Calculated properties

Compound	Space group	Functional	Average distance from the Cu site to its 12 nearest neighbors [Å]
IrCuAl4	C2/m	r2SCAN meta-GGA	2.708